{"compound": "ZnSeS", "space_group": "P2_13", "method": "HSEsol", "theoretical minimum direct band gap [eV]": 2.24, "volumetric mass density [g/cm^3]": 5.25}
{"compound": "chalcopyrite FeAgSe2", "method": "DFT (r2SCAN)", "net spin moment [Bohr magnetons per atom]": 0.0}
{"compound": "niobium pentabromide", "space_group": "P-1", "method": "r2SCAN+D4", "net spin moment [Bohr magnetons per atom]": 0.0}
{"compound": "ScAgCs2I6", "space_group": "Fm-3m", "method": "hybrid DFT (HSE06)", "theoretical minimum direct band gap [eV]": 3.17}
{"compound": "FeY3O6", "space_group": "Cmc2_1", "method": "hybrid DFT (HSE06)", "theoretical minimum direct band gap [eV]": 4.57}
{"compound": "Rb2SnF6", "space_group": "Fm-3m", "method": "PBE0", "net spin moment [Bohr magnetons per atom]": 0.0}
{"compound": "AgSrSF", "space_group": "P4/nmm", "method": "DFT (r2SCAN)", "volume [A^3/atom]": 19}
{"compound": "TiHg3S2F6", "space_group": "P-3m1", "method": "hybrid DFT (HSE06)", "theoretical minimum direct band gap [eV]": 4.45}